| compound | case | method | remark | result |
|---|---|---|---|---|
| the reaction SiH2CH3* → SiHCH3* + H* on Sc/Si-terminated ScSi(010) (axes c < a < b) | - | RPBE//rev-vdW-DF2 | the program warned about an electronic state | activation barrier relative to the adsorbed reactant 0.43 eV |
| the reaction MoO(OH)* → MoO* + OH* on Mo/N-terminated β-Mo2N(001) | - | optB88-vdW//rev-vdW-DF2 | the same calculation in rev-vdW-DF2 missed its lab check | activation barrier relative to the adsorbed reactant 1.42 eV |
| the reaction SiHN(C(CH3)(NCH(CH3)2))(CH(CH3)2)* → iPr-amd* + SiH* on Ni/Si-terminated NiSi(111) | iPr-amd: N,N'-diisopropylacetamidinate | RPBE//rev-vdW-DF2 | the surface itself rearranges; the saddle has no imaginary mode on a rigid slab | activation barrier relative to the adsorbed reactant 0.67 eV |
| reaction cyclo[CCCHCHCH]* → CCHCHCHC* on Si-terminated ZrSi2(021) (axes c < a < b) | - | r2SCAN+rVV10//rev-vdW-DF2 | the same calculation in rev-vdW-DF2 missed its lab check; the saddle has no imaginary mode on a rigid slab | activation barrier relative to the adsorbed reactant 1.23 eV |
| the reaction SiFI2* → SiI2* + F* on Si-terminated NiSi2(111) | - | RPBE//rev-vdW-DF2 | a reactant or product has no intact minimum | activation barrier relative to the adsorbed reactant 1.10 eV |
| elementary step Ta(CH3)Cl2* + * → TaCl2* + CH3* on Si-terminated TaSi2(10-12) | - | optB88-vdW//rev-vdW-DF2 | the same calculation in rev-vdW-DF2 missed its lab check; the surface itself rearranges | activation barrier relative to the adsorbed reactant 0.64 eV |
| the reaction SiH2Br2* → SiHBr2* + H* on Si-terminated hexagonal MoSi2(10-11) | - | rev-vdW-DF2 | this method missed its lab check; the saddle is mainly another motion than the bond's breaking; further bonds break past the saddle | activation barrier relative to the adsorbed reactant 0.22 eV; transition-state energy relative to the gas-phase reactant -0.26 eV |
| elementary step AlHI2* → AlI2* + H* at the Al/Sc-terminated (111) surface of Al3Sc | - | RPBE//rev-vdW-DF2 | - | activation barrier relative to the adsorbed reactant 0.23 eV; transition-state energy relative to the gas-phase reactant -1.00 eV |
| the reaction SiH2Cl2* → SiHCl2* + H* on Si-terminated C54-TiSi2(111) precovered with 3.7 N(CH3)2 per nm² | 1.36 nm² cell | RPBE//rev-vdW-DF2 | an adsorbed state may be short-lived; it may split as it lands; the layer rearranges into a higher form than its reference, and a lower one may exist; the reactant is unbound in this method, so this means little | activation barrier relative to the adsorbed reactant 1.44 eV |
| Cl-transfer step from adsorbed ZnCl2 to the Ir(111) surface, ZnCl2* → ZnCl* + Cl* | - | RPBE//rev-vdW-DF2 | the top lies below the separated reactants or products | activation barrier relative to the adsorbed reactant -0.13 eV; transition-state energy relative to the gas-phase reactant -0.70 eV |
| scission of chemisorbed SiH2F2 into adsorbed SiHF2 and adsorbed H on CsCl-type RuSi(110) with Ru/Si termination | - | r2SCAN+rVV10//rev-vdW-DF2 | the same calculation in rev-vdW-DF2 missed its lab check; it probably has a faster way to split | activation barrier relative to the adsorbed reactant 0.47 eV; transition-state energy relative to the gas-phase reactant -1.41 eV |
| HF* → F* + H* on F-precovered Mo(321) (10.8 F atoms/nm²) | in-plane cell area 1.11 nm² | r2SCAN+rVV10//rev-vdW-DF2 | the same calculation in rev-vdW-DF2 missed its lab check on clean surfaces' barriers; the barrier may be too high, as the path starts above the reactants' lowest state | activation barrier relative to the adsorbed reactant 0.65 eV; reverse barrier height, E_b,rev, from products at infinite separation on the surface 1.56 eV; transition-state energy relative to the gas-phase reactant 0.31 eV |